Computed values

| crystal | space group | case | functional | remark | result |
|---|---|---|---|---|---|
| Pd3Au3Ag3In5Sn | R3 | - | HISS | - | calculated E_gap 0.00 eV |
| orthorhombic RhPt2B | Pmmn | - | DFT (r2SCAN) | - | cell volume per atom 13.1 Å3/atom |
| tetragonal Mg4Sc5Rh(101) surface | P4/mmm | 9.6 Å film | AM05 | doubtful | mean density of states in a window of roughly ±0.2 eV centred on EF 1.437 states/eV per atom |
| orthorhombic Sr2Pt3NiAl4 | C222 | point defect La_Sr, 1 in 6 | DFT (r2SCAN) | - | substitution energy -0.64 eV |
| tetragonal LaPd4Sn6(001) surface | I-42m | 15.0 Å film | DFT-PBEsol | - | vacuum work function 4.32 eV |
| rhombohedral InFeB2O6 | R-3 | point defect Mg_In, 1 in 7 | TM | not the ground state; doubtful: it includes the strain energy of another functional's geometry | substitution energy -2.59 eV |
| monoclinic Ca3Zn2Ge4 | C2/m | - | DFT-PBEsol | - | mean density of states in a window of roughly ±0.2 eV centred on EF 0.208 states/eV per atom; VRH shear modulus G 39.29 GPa; VRH Young's modulus 96.59 GPa; Poisson's ratio (Voigt–Reuss–Hill average) 0.229; polycrystalline P-wave velocity 4.804 km s⁻¹; transverse sound velocity vt of the polycrystalline aggregate 2.848 km s⁻¹ |
| trigonal RuI3 | P-31m | ultrathin sheet, 1 layer | HSE06+D3(BJ) | doubtful | E_vac − E_CBM 4.98 eV |
| tetragonal Fe3Pt2Ni | P4/mmm | - | DFT (r2SCAN) | - | formation energy -0.23 eV/atom |
| trigonal Sc2C | P-3m1 | - | DFT-PBEsol | - | mean density of states in a window of roughly ±0.2 eV centred on EF 0.912 states/eV per atom; mean Fermi velocity ⟨vF⟩ 2.117 10⁵ m/s |
| tetragonal CoPtCuAl5(110) surface | P4mm | 4.0 Å film | DFT (r2SCAN) | - | specific surface energy 1.49 J/m2 |
| tetragonal Rb2PdBr4Cl2(101) surface | I4/mmm | 17.6 Å film | sX-LDA | doubtful: it includes the strain energy of another functional's geometry | specific surface energy 0.11 J/m2 |
| tetragonal CaCo2As2 | P4/nmm | - | DFT (LDA) | - | total magnetic moment per atom 0.09 μ_B/atom |
| tetragonal LaRhGa4Si2 | P4/mmm | - | DFT (r2SCAN) | - | formation energy -0.54 eV/atom |
| LuZnSn2 | - | thin (100)-oriented layer, about 8 Å thick, with Y for the outermost Lu | hybrid DFT (HSE06) | - | mean density of states in a window of roughly ±0.2 eV centred on EF 0.430 states/eV per atom |
| monoclinic HfSn4SSe9 | Cm | - | r2SCAN+D3(BJ)-ATM+SOC | - | calculated smallest valence-to-conduction band gap at the same k-point 0.902 eV |
| Fe2Ni | Pnma | - | EAM (force field) | doubtful: it relaxed to a cell whose proportions differ from the given one's by over 8% | cell volume per atom 11.0 Å3/atom |
| monoclinic LiCdInSe3 | Cm | - | DFT (r2SCAN) | doubtful | hole effective mass mh* harmonically averaged over directions 0.463 m_e |
| rhombohedral Sc4RhAu2Ag(11-20) surface | R-3m | 4.7 Å film | DFT-PBEsol | - | specific surface energy 1.24 J/m2 |
| tetragonal Li2GeF6(101) surface | P42/mnm | 8.1 Å film | r2SCAN+rVV10 | - | E_vac − E_CBM 1.86 eV |
| HfTaS2Se2 | - | vanadium replacing hafnium in a sheet, 1 in 6 | r2SCAN+rVV10 | - | net spin magnetisation per cell 1.07 μ_B; largest single-site spin moment (m_max) 2.056 μ_B |
| Ti2Ag | I4/mmm | (100) surface, 7.3 Å film | r2SCAN+D3(BJ) | - | specific surface energy 2.45 J/m2 |
| monoclinic Hf2S3(010) surface | C2/m | 10.6 Å film | DFT (r2SCAN) | - | mean nearest-neighbor separation 2.490 Å; distance between the top and bottom atomic planes of the slab 9.082 Å; shortest interatomic contact 2.424 Å |
| Cd3HgZnS5 | P1 | neutral Cd vacancy (site 3 of 3), 30-atom cell, from the pure elements | optB88-vdW | doubtful: it includes the strain energy of another functional's geometry | defect formation energy 3.63 eV |
| tetragonal Cd4MnSe4Te | I-4 | - | HSE06+SOC | - | calculated largest Eg near the Fermi energy 1.371 eV; calculated electronic gap between occupied and empty levels 1.371 eV; largest single-site spin moment (m_max) 4.479 μ_B; max. abs. orbital moment on a single atom 0.005 μ_B |
| Co2AuAgSn4 | C2/m | - | MACE-MPA-0 (machine-learned potential) | - | cell volume per atom 19.9 Å3/atom |
| monoclinic FrAg2CuSe2 | C2/m | point defect Ag_Cu^×, 24-atom cell, from the pure elements | r2SCAN+D4 | - | defect formation energy 0.05 eV |
| orthorhombic Mg5La6Ag | Cmmm | point defect Ag_La^× (14-fold site), 36-atom cell | hybrid DFT (HSE06) | - | mean density of states in a window of roughly ±0.4 eV centred on EF 0.853 states/eV per atom |
| WHg2TlF6 | Immm | S substituting for F (site 1 of 2), 1 in 18 | hybrid DFT (HSE06) | - | mean density of states in a window of roughly ±0.4 eV centred on EF 0.332 states/eV per atom |
| TiHfTaSe6 | Cm | - | r2SCAN+D3(BJ) | - | average layer-to-layer distance 6.169 Å |
| tetragonal RhCo8 | I4/mmm | - | DFT (r2SCAN) | without LO-TO splitting | maximum zone-center phonon frequency (no LO-TO splitting) 275 cm^-1 |
| CaMgPt2Al2 | P-3m1 | (10-10) surface, 3.8 Å film | MS-B86bl | doubtful | vacuum work function 4.33 eV |